crystal & symmetry & case & method & result \\
\hline
GaAl4Sb5 & Imm2 & interstitial H & HSE & (+1/-1) level relative to the valence band maximum 0.68 eV; (+1/-1) level's depth below the conduction band minimum 0.92 eV \\
Cd4ZnS5 & R3m & S on Zn's site & r2SCAN with HSE06 band edges & (-1/-2) level relative to the valence band maximum 1.87 eV; (-1/-2) level's depth below the conduction band minimum 0.33 eV \\